Computed values

compound; space group; functional; remark; result
BiLa4SnTe2; P2/m; r2SCAN+rVV10; metallic, and in good metals electrons carry most of the heat; "Pugh's ductility index (B/G) 1.79; longitudinal speed of sound 3.75 km/s; transverse sound velocity 2.12 km/s; average elastic wave velocity v_m 2.36 km/s; Debye temperature 215 K; κ_min 0.42 W m-1 K-1"
Br3GaMg; Pnma; r2SCAN+rVV10; -; valence-band separation E_v1 − E_v2 0.00 eV